GFN1-xTB (tight binding) predicts that Al4NP2As in R3m, #160 has a lowest zone-centre optic mode frequency (negative when imaginary) of 48.87 cm⁻¹.
PET-OMat-S (machine-learned potential) predicts that AlVScC in P-6m2, #187 has a lowest zone-centre optic mode frequency (negative when imaginary) of 82.79 cm⁻¹.